DFT results

Compound & System & Functional & Remark & Result \\
\hline
non-crystalline In-Ga oxide of metal composition In:Ga = 1:2 & O atom (bonded to 2 In and 1 Ga; 3.08 Å from the defect) at an O vacancy holding one H (charge +1; as H on metal; the missing O was bonded to 1 In and 2 Ga; nearest metals Ga at 1.7 Å, In at 2.2 Å, Ga at 2.4 Å, In at 3.2 Å and Ga at 3.6 Å) & HSE06 on r²SCAN geometries & such values missed their lab check; a learned potential made the glass & quadrupole coupling C_Q of ¹⁷O 5.28 MHz \\
a-Ga$_{2}$O$_{3}$ & O atom (bonded to 3 Ga; 3.36 Å from the defect) at interstitial H (charge +1; as a hydroxyl; nearest metals Ga at 2.5 Å, Ga at 2.5 Å, Ga at 2.8 Å, Ga at 2.9 Å and Ga at 3.2 Å) & r²SCAN & such values missed their lab check; a learned potential made the glass; includes a lasting rearrangement of the glass & quadrupole coupling C_Q of ¹⁷O 6.54 MHz; field-gradient asymmetry η 0.27 \\
non-crystalline In–Ga–Zn oxide with [In]:[Ga]:[Zn] = 3:1:1 & O atom (bonded to 4 In at 2.12 to 2.37 Å), melt-quench model no. 7, without defects & r²SCAN & such values missed their lab check; a learned potential made the glass & quadrupole coupling C_Q of ¹⁷O -2.14 MHz; field-gradient asymmetry η 0.73 \\
non-crystalline Ga-Zn oxide of metal composition Ga:Zn = 1:2 & O atom (bonded to 1 Ga and 3 Zn; 3.19 Å from the defect) at an O vacancy (charge 0; the missing O was bonded to 4 Zn; nearest metals Zn at 1.7 Å, Zn at 1.8 Å, Zn at 2.0 Å, Zn at 3.1 Å and Zn at 3.3 Å) & r²SCAN & such values missed their lab check; a learned potential made the glass & quadrupole coupling C_Q of ¹⁷O -2.92 MHz; field-gradient asymmetry η 0.40 \\
amorphous In-Zn oxide (In:Zn = 5:1) & O atom (bonded to 3 In and 1 Zn at 1.97 to 2.30 Å), defect-free, quenched sample 5 & r²SCAN & such values missed their lab check; a learned potential made the glass & quadrupole coupling C_Q of ¹⁷O -2.02 MHz; field-gradient asymmetry η 0.59 \\
non-crystalline In–Ga–Zn oxide with [In]:[Ga]:[Zn] = 3:1:2 & O atom (bonded to 2 In and 2 Zn; 2.98 Å from the defect) at an O vacancy holding one H (charge -1; as H on metal; the missing O was bonded to 1 In and 3 Zn; nearest metals Zn at 1.7 Å, Zn at 1.9 Å, In at 2.0 Å, Zn at 2.1 Å and Zn at 3.3 Å) & r²SCAN & such values missed their lab check; a learned potential made the glass; it may ionize in a larger cell; metals trap two of the electrons, and in HSE06 such forms are almost never as stable as charge +1 & quadrupole coupling C_Q of ¹⁷O 3.11 MHz; field-gradient asymmetry η 0.76 \\
non-crystalline In-Ga oxide of metal composition In:Ga = 2:1 & O atom (bonded to 4 In; 3.02 Å from the defect) at an O vacancy (charge 0; the missing O was bonded to 3 In and 1 Ga; nearest metals In at 2.0 Å, In at 2.1 Å, In at 2.1 Å, Ga at 2.3 Å and Ga at 4.0 Å) & r²SCAN & such values missed their lab check; a learned potential made the glass; it may ionize in a larger cell & quadrupole coupling C_Q of ¹⁷O -1.59 MHz; field-gradient asymmetry η 0.21 \\
non-crystalline In–Ga–Zn oxide with [In]:[Ga]:[Zn] = 2:1:3 & O atom (bonded to 1 Ga and 3 Zn; 3.91 Å from the defect) at two interstitial H from a split H2 (charge 0; as one H on metal and a hydroxyl; the metals nearest to either H are Zn at 1.7 Å, Zn at 1.8 Å, Zn at 2.2 Å, In at 2.6 Å and In at 2.8 Å) & LAK on r²SCAN geometries & such values missed their lab check; a learned potential made the glass & quadrupole coupling C_Q of ¹⁷O -1.39 MHz \\
non-crystalline In-Ga oxide of metal composition In:Ga = 3:1 & O atom (bonded to 4 In; 2.88 Å from the defect) at an O vacancy holding one H (charge +1; as H on metal; the missing O was bonded to 4 In; nearest metals In at 2.2 Å, In at 2.3 Å, In at 2.3 Å, In at 2.4 Å and In at 3.6 Å) & r²SCAN & such values missed their lab check; a learned potential made the glass & quadrupole coupling C_Q of ¹⁷O 1.90 MHz; field-gradient asymmetry η 0.41 \\
amorphous Ga-Zn oxide (Ga:Zn = 5:1) & O atom (bonded to 2 Ga and 1 Zn; 3.65 Å from the defect) at interstitial H (charge -1; as H on metal; nearest metals Ga at 1.6 Å, Ga at 2.3 Å, Ga at 2.6 Å, Ga at 3.0 Å and Ga at 3.2 Å) & HSE06 on r²SCAN geometries & such values missed their lab check; a learned potential made the glass; usually not the lowest form at this charge & quadrupole coupling C_Q of ¹⁷O -5.71 MHz \\
a-InGaZnO$_{4}$ & O atom (bonded to 3 Ga; 3.43 Å from the defect) at interstitial H (charge -1; as H on metal; nearest metals Zn at 1.6 Å, In at 1.9 Å, Zn at 2.5 Å, Ga at 3.5 Å and Ga at 3.5 Å) & HSE06 on r²SCAN geometries & such values missed their lab check; a learned potential made the glass; usually not the lowest form at this charge & quadrupole coupling C_Q of ¹⁷O 4.00 MHz \\
non-crystalline Ga-Zn oxide of metal composition Ga:Zn = 2:1 & O atom (bonded to 2 Ga and 1 Zn; 3.89 Å from the defect) at an O vacancy (charge 0; the missing O was bonded to 2 Ga and 1 Zn; nearest metals Ga at 1.5 Å, Ga at 1.7 Å, Zn at 2.6 Å, Zn at 3.2 Å and Ga at 3.6 Å) & HSE06 on r²SCAN geometries & such values missed their lab check; a learned potential made the glass & quadrupole coupling C_Q of ¹⁷O 5.40 MHz \\
non-crystalline In–Ga–Zn oxide with [In]:[Ga]:[Zn] = 1:4:1 & O atom (bonded to 1 In and 2 Ga at 1.84 to 2.12 Å), melt-quench model no. 6, without defects & r²SCAN & such values missed their lab check; a learned potential made the glass; the sign means little, as η is near 1 & quadrupole coupling C_Q of ¹⁷O 4.55 MHz; field-gradient asymmetry η 0.93 \\
non-crystalline In-Zn oxide of metal composition In:Zn = 1:2 & O atom (bonded to 1 In and 3 Zn at 1.95 to 2.15 Å), melt-quench model no. 6, without defects & HSE06 on r²SCAN geometries & such values missed their lab check; a learned potential made the glass & quadrupole coupling C_Q of ¹⁷O -2.45 MHz \\
amorphous In-Ga-Zn oxide (In:Ga:Zn = 3:2:1) & O atom (bonded to 3 In; 3.79 Å from the defect) at an O vacancy (charge 0; the missing O was bonded to 3 In and 1 Ga; nearest metals Ga at 1.6 Å, In at 2.0 Å, In at 2.6 Å, In at 2.6 Å and In at 3.6 Å) & HSE06 on r²SCAN geometries & such values missed their lab check; a learned potential made the glass & quadrupole coupling C_Q of ¹⁷O 5.66 MHz \\
non-crystalline In–Ga–Zn oxide with [In]:[Ga]:[Zn] = 1:2:1 & O atom (bonded to 1 In, 1 Ga and 1 Zn; 3.94 Å from the defect) at interstitial H (charge -1; as a hydroxyl; nearest metals In at 2.6 Å, In at 2.6 Å, Ga at 2.7 Å, Ga at 2.8 Å and Ga at 3.0 Å) & HSE06 on r²SCAN geometries & such values missed their lab check; a learned potential made the glass; metals trap two of the electrons, and in HSE06 such forms are almost never as stable as charge +1; includes a lasting rearrangement of the glass & quadrupole coupling C_Q of ¹⁷O -4.85 MHz \\
non-crystalline In–Ga–Zn oxide with [In]:[Ga]:[Zn] = 2:1:2 & O atom (of a hydroxyl; neighbours Zn at 1.93 Å (which has 4 O), Zn at 1.96 Å (4 O); H at 0.985 Å; 0.99 Å from the defect) at interstitial H (charge -1; as a hydroxyl; nearest metals Zn at 2.4 Å, In at 2.5 Å, Zn at 2.6 Å, Zn at 3.0 Å and In at 3.0 Å) & HSE06 on r²SCAN geometries & such values missed their lab check; a learned potential made the glass; it may ionize in a larger cell; metals trap two of the electrons, and in HSE06 such forms are almost never as stable as charge +1; includes a lasting rearrangement of the glass; the sign means little, as η is near 1 & quadrupole coupling C_Q of ¹⁷O 5.91 MHz; field-gradient asymmetry η 1 \\
amorphous In-Ga oxide (In:Ga = 1:5) & O atom (bonded to 1 In and 2 Ga; 3.67 Å from the defect) at an O vacancy holding two H (charge +2; as one H on metal and a hydroxyl; the missing O was bonded to 3 Ga; nearest metals Ga at 1.9 Å, Ga at 2.2 Å, Ga at 2.3 Å, In at 3.5 Å and Ga at 3.7 Å) & HSE06 on r²SCAN geometries & such values missed their lab check; a learned potential made the glass & quadrupole coupling C_Q of ¹⁷O 5.60 MHz \\
non-crystalline In–Ga–Zn oxide with [In]:[Ga]:[Zn] = 1:3:6 & O atom (bonded to 1 In and 3 Zn; 2.76 Å from the defect) at interstitial H (charge -1; as a hydroxyl; nearest metals Ga at 2.5 Å, Zn at 2.5 Å, In at 3.0 Å, In at 3.0 Å and Ga at 3.0 Å) & LAK on r²SCAN geometries & such values missed their lab check; a learned potential made the glass; it may ionize in a larger cell; metals trap two of the electrons, and in HSE06 such forms are almost never as stable as charge +1 & quadrupole coupling C_Q of ¹⁷O -2.03 MHz \\
non-crystalline In–Ga–Zn oxide with [In]:[Ga]:[Zn] = 2:3:1 & O atom (bonded to 3 Ga; 3.51 Å from the defect) at an O vacancy (charge 0; the missing O was bonded to 1 In and 2 Ga; nearest metals Ga at 1.5 Å, In at 1.9 Å, Ga at 2.4 Å, Ga at 3.3 Å and Ga at 3.7 Å) & LAK on r²SCAN geometries & such values missed their lab check; a learned potential made the glass & quadrupole coupling C_Q of ¹⁷O 4.83 MHz \\
non-crystalline In–Ga–Zn oxide with [In]:[Ga]:[Zn] = 10:1:1 & O atom (bonded to 2 In and 1 Ga at 1.80 to 2.10 Å), melt-quench model no. 6, without defects & HSE06 on r²SCAN geometries & such values missed their lab check; a learned potential made the glass & quadrupole coupling C_Q of ¹⁷O 5.54 MHz \\
non-crystalline Ga-Zn oxide of metal composition Ga:Zn = 1:1 & O atom (of a hydroxyl; neighbours Ga at 1.89 Å (which has 4 O), Ga at 1.92 Å (4 O); H at 0.982 Å; 0.98 Å from the defect) at interstitial H (charge +1; as a hydroxyl; nearest metals Ga at 2.4 Å, Ga at 2.5 Å, Ga at 2.6 Å, Zn at 2.9 Å and Zn at 3.1 Å) & r²SCAN & such values missed their lab check; a learned potential made the glass; includes a lasting rearrangement of the glass & quadrupole coupling C_Q of ¹⁷O 7.16 MHz; field-gradient asymmetry η 0.69 \\
non-crystalline In-Ga oxide of metal composition In:Ga = 1:1 & O atom (bonded to 2 In and 1 Ga; 3.48 Å from the defect) at interstitial H (charge -1; as H on metal; nearest metals Ga at 1.8 Å, In at 1.9 Å, In at 3.0 Å, In at 3.6 Å and In at 3.7 Å) & HSE06 on r²SCAN geometries & such values missed their lab check; a learned potential made the glass; usually not the lowest form at this charge; includes a lasting rearrangement of the glass; the sign means little, as η is near 1 & quadrupole coupling C_Q of ¹⁷O -4.52 MHz \\
amorphous In-Ga-Zn oxide (In:Ga:Zn = 4:1:1) & O atom (bonded to 3 In and 1 Zn; to 3 In without the defect; 2.84 Å from the defect) at an O vacancy with one H 4.1 Å away (charge -1; as H on metal; the missing O was bonded to 3 In and 1 Ga; the metals nearest to the vacant site are In at 1.6 Å, In at 1.7 Å, In at 2.5 Å, In at 3.3 Å and In at 3.4 Å) & HSE06 on r²SCAN geometries & such values missed their lab check; a learned potential made the glass; it may ionize in a larger cell; metals trap two of the electrons, and in HSE06 such forms are almost never as stable as charge +1 & quadrupole coupling C_Q of ¹⁷O -2.14 MHz \\
non-crystalline In–Ga–Zn oxide with [In]:[Ga]:[Zn] = 1:1:2 & O atom (bonded to 2 Ga and 1 Zn at 1.85 to 2.06 Å), melt-quench model no. 7, without defects & r²SCAN & such values missed their lab check; a learned potential made the glass & quadrupole coupling C_Q of ¹⁷O 4.39 MHz; field-gradient asymmetry η 0.72 \\